compound, functional, remark, energy difference ΔE with respect to the P21/c phase [meV/atom]
rutile HfO2, LDA, doubtful: it includes the strain energy of another functional's geometry, 75.78